| Compound | System | Method | Length of the shortest bond between central Sc and ligand Cl [Å] | Longest Sc–Cl distance from the central atom to a ligand [Å] | Sc–S interatomic distance [Å] | Smallest Cl–Sc–Cl bond angle [degrees] | Largest Cl–Sc–Cl bond angle [degrees] | Smallest angle subtended at scandium by its chlorine and sulfur neighbours [degrees] |
|---|---|---|---|---|---|---|---|---|
| gaseous ScCl3(SMe2)⁺ | doublet, cation of: trichloro(dimethyl sulfide)scandium | ωB97X-D3(BJ) | 2.246 | 2.352 | 2.813 | 113 | 122 | 64 |